When Sm4SbSe3 (space group No. 139) (-3% biaxial strain parallel to (001), zero out-of-plane strain) is calculated with HISS (remark: doubtful: the cells may be in different spin or electronic states, so their differences needn't come from the stated change), the magnetic moment is 2.85 μB per atom.
We ran hybrid DFT (HSE06) on MoAu5 (space group P2/m) (+0.8% biaxial strain in the (001) plane) and found that its magnetic moment is 0.00 μB per atom.
We ran DFT (r2SCAN) on Fe8Pt6CoPd (space group No. 2) and found that its magnetic moment is 1.87 μB per atom.
When Ni2MnFe (space group No. 47) is calculated with HSE12, the magnetic moment is 2.11 μB per atom.
We ran DFT (r2SCAN) on MgV2O4 (space group No. 141) (at 5 gigapascals) and found that its magnetic moment is 0.00 μB per atom.
We ran WC on Ti5Co4Al (space group P4/mmm) (-3% biaxial strain in the (110) plane, other dimensions held) (remark: doubtful) and found that its magnetic moment is 0.20 μB per atom.
We ran PBEsol+SOC on CrCo (space group No. 221) (remark: doubtful) and found that its magnetic moment is 1.45 μB per atom.
We ran PBEsol+U on Sr2UNiO6 (space group No. 225) and found that its magnetic moment is 0.20 μB per atom.
When MnH12TeO9 (space group No. 146) (at 3 gigapascals) is calculated with WC, the magnetic moment is 0.22 μB per atom.
We ran hybrid DFT (HSE06) on HfCo5 (space group No. 65) and found that its magnetic moment is 1.21 μB per atom.
When Mo2InGaO8 (space group No. 44) (at 2.5 gigapascals) is calculated with WC, the magnetic moment is 0.15 μB per atom.
When V3HfCN3 (space group No. 123) is calculated with rVV10 (remark: doubtful), the magnetic moment is 0.01 μB per atom.
We ran hybrid DFT (HSE06) on Mn6CN2 (space group No. 162) (at 10 gigapascals) and found that its magnetic moment is 2.20 μB per atom.
When Li14Mn2O9 (space group No. 147) (+3% biaxial strain parallel to (0001), zero out-of-plane strain) is calculated with hybrid DFT (HSE06), the magnetic moment is 0.40 μB per atom.
When FePtO4 (space group Imm2) is calculated with DFT-LDA, the magnetic moment is 0.00 μB per atom.
We ran PBEsol+SOC on NbCo5 (space group No. 65) (in the ferromagnetic phase) and found that its magnetic moment is 0.76 μB per atom.
We ran optPBE-vdW on GdCoGa2 (space group No. 65) and found that its magnetic moment is 1.76 μB per atom.
When MnIr2Zn (space group No. 123) is calculated with DFT (PBEsol) (remark: not the ground state; doubtful), the magnetic moment is 0.18 μB per atom.
When MnCr3Ga4 (space group P4/mmm) is calculated with DFT (PBEsol), the magnetic moment is 1.19 μB per atom.
When MnRu2Li (space group No. 166) (at 3 gigapascals) is calculated with DFT (PBEsol), the magnetic moment is 0.00 μB per atom.
When Mn2IrO4 (space group No. 10) is calculated with PBEsol+SOC, the magnetic moment is 1.28 μB per atom.
When NpSe2 (space group No. 129) is calculated with r²SCAN+SOC, the magnetic moment is 1.24 μB per atom.
When Mn3Ga (space group No. 25) (at 4 gigapascals) is calculated with DFT (r2SCAN), the magnetic moment is 2.63 μB per atom. When Mn3Ga (D0_22, I4/mmm) at ambient pressure is measured, the saturation moment per atom is 0.1 μB.
When EuCuSF (space group No. 129) (ε_[001] = +1%, uniaxial) is calculated with PBEsol+SOC, the magnetic moment is 1.74 μB per atom.
We ran mBEEF on HfCo6Sn (space group No. 123) and found that its magnetic moment is 1.02 μB per atom.
We ran HLE17 on Ir7Co (space group No. 225) and found that its magnetic moment is 0.39 μB per atom.
When PbFe4As10O22 (space group P-1) (+1% biaxial strain in the (001) plane, other dimensions held) is calculated with hybrid DFT (HSE06) (remark: not the ground state), the magnetic moment is 0.54 μB per atom.
When Co3RhNi2 (space group P3m1) is calculated with DFT (PBEsol), the magnetic moment is 1.12 μB per atom.
We ran DFT (r2SCAN) on BaVMnP2 (space group No. 119) (biaxially strained by -2.25% in the (001) plane) (remark: doubtful) and found that its magnetic moment is 0.31 μB per atom.
We ran BEEF-vdW on SmZn5 (space group No. 191) and found that its magnetic moment is 0.98 μB per atom.
We ran HSEsol on Rb4IrO4 (space group No. 12) and found that its magnetic moment is 0.11 μB per atom.
We ran DFT (r2SCAN) on Fe8Ag (space group I4/mmm) and found that its magnetic moment is 2.45 μB per atom.